With PBEsol ΔSCF on r2SCAN+rVV10 geometries, we obtain for a surface Pt atom (bonded to 9 Pt, and to C of the adsorbate; 0.2 Å above the adsorbate-free surface's top heavy atom; one of 2 alike) beside the adsorbed product of the step Ru(dmbd)(CO)3 → Ru(dmbd)(CO)2* + CO* (dmbd = 2,3-dimethylbutadiene) on bare Pt(111) surface (areal coverage of 0.94 per square nanometer) (remark: its lab check passed, but had no case like this; the program warned about the relaxation's electronic state; the product may have lower forms) a binding energy of the Pt 4f7/2 photoemission line (zero at the Fermi level, calibrated using one measured line) of 71.59 eV and a Pt 4f7/2 binding energy shift relative to the substrate peak of 0.53 eV.